DFT results

When the (310) surface of Hg2CdTe2S (space group Cmc21) is calculated with r2SCAN+rVV10, the surface energy per unit area is 0.3 J m⁻².
We ran DFT (r2SCAN) on Cu3Au7 (space group P4/mmm) and found that its theoretical density is 16.55 g/cm^3, its energy above the convex hull of competing phases is 1 meV per atom, its cohesive energy Ec is 3.60 eV per atom and its density of states at the Fermi energy is 0.28 per eV per atom.
When Sr2LaTa3O11 (space group #71) is calculated with DFT (r2SCAN), the formation enthalpy is -3.4 eV per atom.
We ran DFT (r2SCAN) on Th2CuC2 (space group #139) and found that its formation enthalpy is -0.4 eV per atom.
We ran a fit to the RPA's screening (on r2SCAN's bands) on scheelite-type LuVO4 and found that its inverse screening length is 1.48 Å⁻¹.
When HgIn4Te2Se (space group P2/m) is calculated with HSEsol, the cell volume per atom is 27 Å³ per atom.
When SrZnV(PO4)2 (space group #2) is calculated with r2SCAN+DMFT at 600 K with no U on the anions, paramagnetic, at long wavelengths, the n(ω→0) from DMFT is 1.74.
We ran DFT (r2SCAN) on the (01-18) facet of In2Zr5N3 (space group #166) and found that its surface energy per unit area is 1.6 J m⁻².